Formula & Space group & Functional & Remark & ⟨ε$_∞$⟩ & Long-wavelength index of refraction (isotropic average) & measured \\
\hline
antiferroelectric NaCN & Pmmn, no. 59 & DFT-PBEsol & - & 2.301 & 1.517 & NaCN (B1, Fm-3m): refractive index = 1.452 (at 589 nm) \\
Zn6S2Te3Se & Cm & DFT-r2SCAN & doubtful & 6.926 & 2.632 & - \\